With r2SCAN+rVV10, we obtain for orthorhombic Sn₂SrO₃ [Pcca] a net magnetization of 0.00 μB per atom.